| formula | space group | method | result |
|---|---|---|---|
| rhombohedral trilithium diindium tris(phosphate) (Li3In2(PO4)3) | R-3, rhombohedral | r2SCAN | valence-band hole effective mass within the ab plane 12 m_0; hole mass parallel to the c-axis 7.7 m_0 |
| tetragonal BaGa2Po4 | I422, tetragonal | r²SCAN+rVV10 | valence-band hole effective mass within the ab plane 0.92 m_0; hole mass parallel to the c-axis 0.11 m_0 |
| triclinic FeIn2TeSe3 | P1, triclinic | r²SCAN+rVV10 | hole effective mass m_h* at 3° from [100] 1.6 m_0; effective mass of holes in a direction inclined at 22° to [111] 10 m_0; effective mass of holes in a direction inclined at 13° to [01−1] 40 m_0 |
| RbZnPuSe3 | Cmcm | r²SCAN+rVV10 | hole mass parallel to the c-axis 0.43 m_0; hole effective mass along the a axis 2.5 m_0 |
| CsNaVSe3 | Cmcm | r²SCAN+rVV10 | hole mass parallel to the c-axis 2.4 m_0; hole effective mass along the a axis 5.2 m_0 |
| triclinic Li2AgNpCl8 | P-1, triclinic | r²SCAN+rVV10 | effective mass of holes in a direction inclined at 11° to [1−10] 4.5 m_0; hole eff. mass (20° from ab-plane normal) 11 m_0; effective mass of holes in a direction inclined at 18° to [110] 27 m_0 |
| Al2SeSBr2 | Cm | r²SCAN+rVV10 | hole effective mass along b 0.71 m_0; hole eff. mass (16° from c) 5.9 m_0; hole effective mass at 16° from the normal to the bc plane 8.3 m_0 |
| BaSn(BO3)2 | R-3 | r2SCAN | valence-band hole effective mass within the ab plane 4.6 m_0; hole mass parallel to the c-axis 9.3 m_0 |
| orthorhombic TlCoGaO4 | Imma, orthorhombic | r²SCAN+U | hole effective mass along the a axis 1.2 m_0; hole effective mass along b 5.6 m_0 |
| orthorhombic La2ScSbO7 | Imma, orthorhombic | r2SCAN | hole effective mass along the a axis 0.62 m_0; hole effective mass along b 2.8 m_0; hole mass parallel to the c-axis 4.0 m_0 |
| rhombohedral calcium hexafluoroplatinate(IV) (CaPtF6) | R-3, rhombohedral | r2SCAN | valence-band hole effective mass within the ab plane 12 m_0; hole mass parallel to the c-axis 7.5 m_0 |
| Mg2MnNb2O8 | C2/c | r²SCAN+U | hole mass parallel to the c-axis 8.1 m_0; hole effective mass along b 37 m_0 |
| triclinic tungsten(IV) chloride (WCl4) | P-1, triclinic | r²SCAN+U+rVV10 | effective hole mass along a direction 3 degrees from the crystallographic b axis 4.1 m_0; effective mass of holes in a direction inclined at 21° to [111] 23 m_0 |
| tetragonal Sr4CaFe2O6S2 | P-4m2, tetragonal | r2SCAN | valence-band hole effective mass within the ab plane 1.2 m_0 |
| monoclinic LaY5N6 | C2/m, monoclinic | r2SCAN | [10−1] hole mass 0.46 m_0; [101] hole mass 0.65 m_0; hole effective mass along b 0.68 m_0 |
| trigonal SrHfTeO6 | P-31c, trigonal | r2SCAN | valence-band hole effective mass within the ab plane 3.9 m_0; hole mass parallel to the c-axis 6.6 m_0 |